RPBE on r2SCAN geometries run on molybdenum disilicide (MoSi₂) in I4/mmm, vacancy-assisted copper migration, on Si's site, paired with a vacancy of Si (remark: not checked against measurements; a lower, disordered structure isn't counted; activation energies built on it missed their lab check) finished: migration barrier (within the (001) plane) = 0.31 eV, upper bound on the migration barrier (in all three dimensions) = 1.69 eV, top of the highest hop in which the guest moves (above the lowest guest-vacancy pair) = 0.31 eV
DFT (PBEsol) run on La vacancy at the Si-terminated LaSi₂(112) surface (ThSi₂ structure), ideal cut, lowest-energy termination (remark: the same calculation in r2SCAN missed its lab check on pure metals' adatoms; a lower path may exist; this ideal face wouldn't be stable in equilibrium) finished: migration barrier (across [-110]) = 1.96 eV, activation energy of diffusion, formation plus migration (across [-110], stoichiometric crystal at 300 °C) = 2.45 eV
r2SCAN meta-GGA run on alpha-alumina, interstitial gallium diffusion, path: the lowest for long-range travel, charge +1 (remark: not checked against measurements) finished: migration barrier = 1.84 eV
DFT (PBEsol) run on scandium trialuminide (Al₃Sc) in Pm3̄m, V_Al–V_Sc complex (remark: the same calculation in r2SCAN missed its lab check on diffusion in compounds; a lower path may exist) finished: migration barrier = 1.83 eV, activation energy of diffusion, formation plus migration (stoichiometric crystal at 300 °C) = 4.41 eV